compound; space group; case; method; remark; result
LuN6; P63/m; -; DFT-r2SCAN; -; E_p,mid/E_p,max of the three principal plasma energies 0.43
NaCdBi; Pnma; -; r2SCAN+rVV10; only rough, in a semimetal; E_p,mid/E_p,max of the three principal plasma energies 0.87
TiPdGe; Pnma; -; DFT-r2SCAN; only rough, in a semimetal; E_p,mid/E_p,max of the three principal plasma energies 0.91
Sr3CrN3; P63/m; -; DFT-r2SCAN; only rough, in a semimetal; E_p,mid/E_p,max of the three principal plasma energies 0.26
Li₂In₃; I4₁/amd; -; DFT-r2SCAN; -; E_p,mid/E_p,max of the three principal plasma energies 1
Ba₃Pt₄Sb₂; P6̄2m; -; r2SCAN+rVV10; -; E_p,mid/E_p,max of the three principal plasma energies 1
KCu₂S₂; P3̄m1; -; r2SCAN+rVV10; -; E_p,mid/E_p,max of the three principal plasma energies 1
Ba8Ge; Fm-3m; -; DFT-r2SCAN; -; E_p,mid/E_p,max of the three principal plasma energies 1
NaW₂O₆; I4/mmm; -; DFT-r2SCAN; -; "E_p,mid/E_p,max of the three principal plasma energies 1; mean interband contribution to Im ε between 800 and 2500 nm 0.4; average C_abs/V of a small sphere in water (λ = 700–1350 nm) 48.5 μm² per μm³; average C_abs/V of a small sphere in water (λ = 400–700 nm) 3.1 μm² per μm³"
HgTaS₂; Pbcm; -; r2SCAN+rVV10; -; E_p,mid/E_p,max of the three principal plasma energies 0.59
PbLu₂O₂; I4/mmm; -; r2SCAN+rVV10; -; E_p,mid/E_p,max of the three principal plasma energies 1
Ba₂SbF₂; I4/mmm; -; r2SCAN+rVV10; -; E_p,mid/E_p,max of the three principal plasma energies 1
NaMo₂S₄; Pnnm; -; DFT-r2SCAN; -; "E_p,mid/E_p,max of the three principal plasma energies 0.97; mean interband contribution to Im ε between 800 and 2500 nm 4.2; average C_abs/V of a small sphere in water (λ = 700–1350 nm) 3.4 μm² per μm³; average C_abs/V of a small sphere in water (λ = 400–700 nm) 4.4 μm² per μm³"
YB2C2; P4/mbm; -; r2SCAN+rVV10; -; E_p,mid/E_p,max of the three principal plasma energies 1
Ba₂CaNb₃O₉; P3̄m1; -; DFT-r2SCAN; -; "E_p,mid/E_p,max of the three principal plasma energies 1; mean interband contribution to Im ε between 800 and 2500 nm 0.5; average C_abs/V of a small sphere in water (λ = 700–1350 nm) 51.2 μm² per μm³; average C_abs/V of a small sphere in water (λ = 400–700 nm) 12.1 μm² per μm³"
Ca₉P; P3̄m1; -; DFT-r2SCAN; -; E_p,mid/E_p,max of the three principal plasma energies 1
RbBa3Bi4O12; R32; -; DFT-r2SCAN; -; "E_p,mid/E_p,max of the three principal plasma energies 0.81; mean interband contribution to Im ε between 800 and 2500 nm 3.6; average C_abs/V of a small sphere in water (λ = 700–1350 nm) 37.7 μm² per μm³; average C_abs/V of a small sphere in water (λ = 400–700 nm) 8.1 μm² per μm³"
Mo₅N₆; P6₃/mcm; -; DFT-r2SCAN; only rough, in a semimetal; E_p,mid/E_p,max of the three principal plasma energies 1
Y₂NiO₂; I4/mmm; -; DFT-r2SCAN; only rough, in a semimetal; E_p,mid/E_p,max of the three principal plasma energies 1
KIn₂S₃; P3̄m1; -; r2SCAN+rVV10; -; E_p,mid/E_p,max of the three principal plasma energies 1
half-Heusler MgPtSb; -; -; DFT-r2SCAN; -; "E_p,mid/E_p,max of the three principal plasma energies 1; mean interband contribution to Im ε between 800 and 2500 nm 9.5; average C_abs/V of a small sphere in water (λ = 700–1350 nm) 7.5 μm² per μm³; average C_abs/V of a small sphere in water (λ = 400–700 nm) 25.6 μm² per μm³"
SrGa; Pm3̄m; -; DFT-r2SCAN; only rough, in a semimetal; E_p,mid/E_p,max of the three principal plasma energies 1
ScZrN₂; R3̄m; -; DFT-r2SCAN; -; E_p,mid/E_p,max of the three principal plasma energies 1
KNa2Bi3; Pmmm; -; r2SCAN+rVV10; -; E_p,mid/E_p,max of the three principal plasma energies 0.47
CaCdSn; P6̄2m; -; DFT-r2SCAN; only rough, in a semimetal; E_p,mid/E_p,max of the three principal plasma energies 1
NiTe; F-43m; -; r2SCAN+rVV10; -; E_p,mid/E_p,max of the three principal plasma energies 1
BaCu₂Ga; R3̄m; -; DFT-r2SCAN; -; E_p,mid/E_p,max of the three principal plasma energies 1
W₂BeB₃; Pmm2; wavelength: 633, thickness: 10; DFT-PBEsol; -; "E_p,mid/E_p,max of the three principal plasma energies 0.85; optical reflectance for 633 nm light 73 %; LSPR quality factor −ε′/ε″ (λ = 633 nm) 0.74; lightness in CIE L*a*b* colour space 86; a* -1; CIELAB yellow-blue coordinate b* 13"
LiCuSb; P63mc; -; DFT-r2SCAN; -; E_p,mid/E_p,max of the three principal plasma energies 0.80
LiZrS₂; R3̄m; -; DFT-r2SCAN; -; "E_p,mid/E_p,max of the three principal plasma energies 1; mean interband contribution to Im ε between 800 and 2500 nm 0.2; average C_abs/V of a small sphere in water (λ = 700–1350 nm) 24.3 μm² per μm³; average C_abs/V of a small sphere in water (λ = 400–700 nm) 6.0 μm² per μm³"
ScTiN₂; P4/mmm; -; DFT-r2SCAN; -; "E_p,mid/E_p,max of the three principal plasma energies 0.96; mean interband contribution to Im ε between 800 and 2500 nm 1.4; average C_abs/V of a small sphere in water (λ = 700–1350 nm) 23.7 μm² per μm³; average C_abs/V of a small sphere in water (λ = 400–700 nm) 16.5 μm² per μm³"
Li₂AuGa; F4̄3m; -; DFT-r2SCAN; -; E_p,mid/E_p,max of the three principal plasma energies 1